formula; symmetry; method; magnetic moment per atom [Bohr magnetons per atom]
orthorhombic sodium lanthanum titanate; #31; hybrid DFT (HSE06); 0.00